Calculated properties

Compound, System, Method, Remark, Result
amorphous SiO2 with 4.1×10¹⁴ OH/cm², "tricarbonyl(1,3-cyclohexadiene)ruthenium adsorbed on a full inhibitor layer of acetic acid (bound by AcOH + OH* → C2H3O2* + H2O; 3.4 per nm²), less one molecule per cell,, slab cell with a surface area of 1.45 nm²", optB88-vdW//r2SCAN+rVV10, not checked against measurements; one patch of a glass that a learned potential made; the slab has a lower form, molecular adsorption energy (negative if bound) -0.87 eV
the reaction SiClI2* → SiI2* + Cl* on Si-terminated PtSi(011) (axes b < a < c), -, optB88-vdW//rev-vdW-DF2, the same calculation in rev-vdW-DF2 missed its lab check; a bond is so stretched that an adsorbate may be little more than its pieces; an earlier saddle may be higher; further bonds break past the saddle, Ea from the adsorbed reactant 0.04 eV
clean (111) surface of copper, "(cyclopentadienyl)tris(dimethylamido)hafnium adsorbed on a full inhibitor layer of butanethiol (bound by BuSH → C4H9S* + ½ H2; 6.1 per nm²), less one molecule per cell,, slab cell with a surface area of 1.48 nm²", transition-state theory on rev-vdW-DF2//r2SCAN+rVV10, not checked against measurements; with estimated vibrations, log10(k_des/s⁻¹) for molecular desorption at 150 °C 12.8
Σ5 (001) coincidence-site-lattice twist boundary decorated with sulfur in body-centred cubic molybdenum, 1.01 at/nm² of solute, DFT-PBEsol, the same calculation in r2SCAN missed its lab check, "segregation energy at the most stable site, relative to the most stable site in bulk Mo (negative = bound) -2.34 eV"
Si–O bond breaking in Si(OH)3-OHf(OH)3 (a cluster representing hafnium silicate) via H3O⁺-assisted hydrolysis in water, "3 additional explicit water molecules, 1 M etchant, associative mechanism", ωB97M-V/SMD//B3LYP-D4, "this method missed its lab check; the metal has fewer neighbors than in many solids, so may react far more easily than its film; the metal may hold too few waters; forms with a further bridge, which can be much lower, were left out", gas-phase electronic contribution to ΔG‡ at 25 °C 70.9 kJ/mol; continuum solvation contribution to the Gibbs energy of activation at 25 °C 2.2 kJ/mol; ZPE contribution to ΔG‡ at 25 °C -1.7 kJ/mol; thermal enthalpy term in the activation free energy at 25 °C -3.3 kJ/mol; −TΔS contribution to ΔG‡ at 25 °C 6.9 kJ/mol
gaseous AsCl2(SH)⁻, "doublet, anion of: dichloro(sulfanyl)arsine", ωB97X-D3(BJ), -, Hirshfeld charge on As 0.08 e; lowest Cl Hirshfeld atomic charge -0.49 e; most positive Hirshfeld charge on a single Cl atom -0.42 e; total Hirshfeld charge of the mercapto group -0.16 e; Hirshfeld spin population on the As atom 0.77; least positive Hirshfeld spin population of any chlorine atom 0.04
reactant complex of the gas-phase ligand exchange Ru(C2H5)Cp(CO)2 + Al(CH3)2Cl → RuCpCl(CO)2 + Al(C2H5)(CH3)2, multiplicity = 1, r2SCAN-D4//ωB97X-D3(BJ), not checked against measurements, enthalpy relative to the separated reactants at 298 K -50.6 kJ/mol
3C-SiC (space group F-43m) with 1.56% of the Si atoms replaced by Bi (7.6×10²⁰ cm⁻³), "periodic dopants in charge state q = 0, undoped lattice parameters from r2SCAN, w/o SOC", LAK on r2SCAN geometries, not checked against measurements, "carrier group velocity at the Fermi surface divided by that of the pristine host band, corrected for the array's zone folding 0.99; Bloch spectral weight of the unfolded band at the Fermi level EF 99 %; Bi contribution to the band at the Fermi level 2.8 %; site-projected band weight at the Fermi surface (replaced atom, before doping) 1.2 %"